Task: estimate the result of a mean-field microkinetic model on RPBE//rev-vdW-DF2 (worse than guessing on published processes) for thermal ALD of iridium on Ir(111) with Ir(N,N'-dimethylacetamidinate)(CO)$_{2}$ followed by CH$_{3}$CH$_{2}$OH (doses: 10 Pa for 2 s then 100 Pa for 10 s, with 5 s purges, Me-amd: N,N'-dimethylacetamidinate) (remark: this model missed its lab check; the model has no sink for the precursor's carbon, so any that stays limits growth; no growth of Ir, with solid C favoured; that may be false, as this functional puts deposition too far uphill; not yet steady).
Answer: net Ir growth per cycle (300 °C) 0.13 atoms/nm²